Computed values

BaV3O8 (R-3), Cl substituting for O (3-fold site), 1 in 24; DFT-HSE06; density of states within about 0.4 eV of the Fermi level: 0.000 states/eV per atom; net spin moment of the cell: 4 μB; largest spin moment on one atom: 1.596 μB
Pt5Sn2 (P4/mmm), Bi-on-Sn substitution (BiSn) (12-fold site), 25% Bi-doped; DFT (LDA); density of states within about 0.4 eV of the Fermi level: 0.381 states/eV per atom
Nb3V2C2N3 (P3m1); HISS; density of states within about 0.4 eV of the Fermi level: 0.383 states/eV per atom
Zr3Ti3SiAs2 (P31m); r2SCAN+D3(BJ); density of states within about 0.4 eV of the Fermi level: 0.507 states/eV per atom
Sc9ZrAl2 (P4/mmm), Ga-on-Al substitution (GaAl), sublattice concentration 1/4; DFT-r2SCAN; density of states within about 0.4 eV of the Fermi level: 1.253 states/eV per atom
MgHfNi4 (F-43m), neutral Hf vacancy, 24-atom cell; DFT-HSE06; density of states within about 0.4 eV of the Fermi level: 0.523 states/eV per atom
Ni4Au2Ag3 (C2/m); HISS; density of states within about 0.4 eV of the Fermi level: 0.222 states/eV per atom; spin polarisation near the Fermi level: -4.96 %; largest spin moment on one atom: 1.002 μB
CaPt3P (I4mm), neutral missing P atom (VP), simulation box of 25 atoms; DFT-r2SCAN; density of states within about 0.4 eV of the Fermi level: 0.348 states/eV per atom
La3Pd4Zn4 (C2/m); DFT-HSE06; density of states within about 0.4 eV of the Fermi level: 0.452 states/eV per atom
La4Ni3O8 (I4/mmm), Ru-on-Ni substitution (RuNi) (site 1 of 2), sublattice concentration 1/6; DFT-PBEsol; density of states within about 0.4 eV of the Fermi level: 0.361 states/eV per atom; spin polarisation near the Fermi level: -49.76 %; net spin moment of the cell: 3.993 μB; largest spin moment on one atom: 1.070 μB
TiCuGa (P-62m); DFT-PBEsol; density of states within about 0.4 eV of the Fermi level: 0.636 states/eV per atom
Ba3Ti4O9 (R-3m), Cs-on-Ba substitution (CsBa) (12-fold site), sublattice concentration 1/6; SCAN; density of states within about 0.4 eV of the Fermi level: 0.275 states/eV per atom; spin polarisation near the Fermi level: 72.90 %; net spin moment of the cell: 6.993 μB; largest spin moment on one atom: 0.819 μB
L12 Pt3In (Pm-3m), Bi substituting for In, 1 in 8; r2SCAN+SOC; density of states within about 0.4 eV of the Fermi level: 0.583 states/eV per atom
YMn2Al5 (I4/mmm), neutral missing Al atom (VAl) (13-fold site), simulation box of 32 atoms; HSE12s; density of states within about 0.4 eV of the Fermi level: 0.326 states/eV per atom; spin polarisation near the Fermi level: -28.25 %; net spin moment of the cell: 30.82 μB; largest spin moment on one atom: 4.236 μB
VPd6Sb (P4/mmm), neutral missing Pd atom (Va_Pd) (next to 8 Pd and 4 Sb), simulation box of 32 atoms; DFT-HSE06; density of states within about 0.4 eV of the Fermi level: 0.359 states/eV per atom; spin polarisation near the Fermi level: 27.57 %; net spin moment of the cell: 8.097 μB; largest spin moment on one atom: 2.019 μB
CaScBi2 (R-3m), Sb substituting for Bi, 1 in 14; DFT-PBEsol; density of states within about 0.4 eV of the Fermi level: 0.580 states/eV per atom
L10 NbIr, Rh-on-Nb substitution (RhNb), 6.25% Rh-doped; DFT-r2SCAN; density of states within about 0.4 eV of the Fermi level: 0.706 states/eV per atom
MnFeZrSi2 (I-4m2); DFT-r2SCAN; density of states within about 0.4 eV of the Fermi level: 0.440 states/eV per atom; spin polarisation near the Fermi level: 18.67 %; largest spin moment on one atom: 2.845 μB
Sc6FeZn5 (C2/m), Y-on-Sc substitution (YSc) (next to 1 Fe, 6 Sc and 7 Zn), sublattice concentration 1/12; DFT-r2SCAN; density of states within about 0.4 eV of the Fermi level: 0.619 states/eV per atom
Sc2Ru3Sn (P-3m1), Ir-on-Ru substitution (IrRu) (next to 6 Sc and 2 Sn), sublattice concentration 1/18; DFT-HSE06; density of states within about 0.4 eV of the Fermi level: 0.418 states/eV per atom
BiIn3Sb2Te9 (P1); rVV10; density of states within about 0.4 eV of the Fermi level: 0.311 states/eV per atom
SnGe8C (Cm), neutral native Ge interstitial (Ge_i), simulation box of 30 atoms; DFT-PBEsol; density of states within about 0.4 eV of the Fermi level: 0.207 states/eV per atom
Ti11PbAu4 (Cc), intermediate pair configuration; DFT-HSE06; density of states within about 0.4 eV of the Fermi level: 0.684 states/eV per atom
ordered V3Sn0.5Ge0.5 (Pm-3), Ga-on-Sn substitution (Ga_Sn), sublattice concentration 1/4; DFT-HSE06; density of states within about 0.4 eV of the Fermi level: 0.909 states/eV per atom